r2SCAN run on InCuTiMg [P4mm] finished: resistivity times mean free path, ρλ (in the basal plane) = 15.92 10⁻¹⁶ Ω m², resistivity times mean free path, ρλ (along c) = 13.87 10⁻¹⁶ Ω m²
PBEsol run on CaPt2Zn3 [P6/mmm] finished: resistivity times mean free path, ρλ (in the basal plane) = 16.09 10⁻¹⁶ Ω m², resistivity times mean free path, ρλ (along c) = 7.278 10⁻¹⁶ Ω m², Poisson's ratio (Hill average) = 0.318, longitudinal speed of sound in a polycrystal = 4.223 km/s, transverse speed of sound in a polycrystal = 2.183 km/s, elastic Debye temperature = 282.7 K